Task: estimate the an optimally tuned hybrid with spin-orbit coupling result for Sr2Bi2O5 (space group Pnma) (on the r2SCAN structure).
Answer: calculated least direct gap 3.85 eV

As measured, Cs2CdGe3Se8 (P212121) has a band gap of 2.49 eV (orthorhombic).
Task: estimate the B3LYP result for Cs2CdGe3Se8 (space group P212121) (remark: it relaxed far from the starting structure).
Answer: calculated least direct gap 2.84 eV